SnNbS2 (space group P63/mmc) by the RPA on formation and cohesion (on r²SCAN's orbitals) (remark: from white Sn) → ΔE_f^RPA -0.97 eV per atom